r2SCAN+U predicts that Ca7 Cu7 F32 Pb1 Sr1 (#3) (remark: the magnetic order is undecided) has a net magnetization of 0.02 μB per atom.

r2SCANh gives Ag1 Lu12 O28 Ta3 (#3) a net magnetization of 0.00 μB per atom.

DFT (r2SCAN) gives columbite copper(II) niobate (remark: the magnetic order is undecided) a net magnetization of 0.11 μB per atom.

DFT (r2SCAN) predicts that NaTcO4 (sodium technetate(VII)) (#63) has a net magnetization of 0.00 μB per atom.